{"compound": "InAcSe2", "space_group": "P21/m, no. 11", "method": "PBEsol", "me* [mₑ]": 0.44}